Task: estimate the HSE12s result for TaSrF7 [P21/m].
Answer: calculated VBM–CBM gap 8.51 eV

Q: What does HSE06 give for Al3Zr2 [Fdd2]?
A: The density of states within about 0.2 eV of the Fermi energy is 0.416 states/eV per atom.

Q: What does HSE06 give for Ni3MgCaO8 [Cm]?
A: The average bond length from Ca to its 6 closest atoms is 2.270 Å and the average bond length from Mg to its 6 closest atoms is 2.182 Å.

Q: What does HSE06 give for IrSbS (100) [Pca21] (film thickness 9.0 Å)?
A: The mean nearest-neighbor separation is 2.392 Å, the slab thickness between the outermost nuclei is 7.576 Å and the shortest interatomic distance is 2.262 Å.

Task: estimate the SevenNet-0 (machine-learned potential) result for AlCu2Y3 (110) [P4/mmm] (film thickness 7.3 Å).
Answer: surface energy γ 0.86 J/m2

Task: estimate the LDA result for ordered W0.5Mo0.5VSe4 [Cm].
Answer: density of states within about 0.4 eV of the Fermi energy 0.446 states/eV per atom

Task: estimate the r²SCAN result for Al3Ca2Si4 [P21].
Answer: density of states within about 0.4 eV of the Fermi energy 0.328 states/eV per atom

Task: estimate the r²SCAN result for Ti3Si5Ge [C2].
Answer: volume per atom 14.3 Å^3/atom

Q: What does r²SCAN give for a gallium substitutional on aluminum (6-fold site) in Al7Mg2Ca3 [C2/m] (site fraction 1/21)?
A: The energy of substitution is -0.13 eV.

Q: What does HSE06+D3(BJ) give for a two-dimensional structure of zirconium tungstate [P-3m1] (thickness 1 layer) (remark: doubtful: it includes the strain energy of another functional's geometry)?
A: The formation energy is -2.30 eV/atom.

Q: What does BEEF-vdW give for dihafnium sulfide (11-20) [P63/mmc] (film thickness 6.7 Å) (remark: doubtful: it includes the strain energy of another functional's geometry)?
A: The surface energy γ is 1.91 J/m2.

Q: What does HSE06 give for Pd4As (001) [P-421c] (film thickness 5.7 Å)?
A: The calculated VBM–CBM gap is 0.00 eV.

Q: What does PBEsol give for Y2CaO2 (100) [I4/mmm] (film thickness 7.8 Å)?
A: The surface energy γ is 0.79 J/m2.

Task: estimate the PET-MAD-S 1.6 (machine-learned potential) result for Hg2MgSe3 [Cm].
Answer: volume per atom 28.6 Å^3/atom

Task: estimate the r²SCAN result for a neutral interstitial carbon atom in Al7Au [Fm-3m] (simulation box of 64 atoms).
Answer: maximum displacement of a host atom from its unrelaxed position 0.070 Å

Task: estimate the r²SCAN result for BiTl4Na4Cs4Sb3 [R3m] (remark: doubtful: the result may have an error that comes from the set-up or the analysis).
Answer: m_e* 0.36 m_0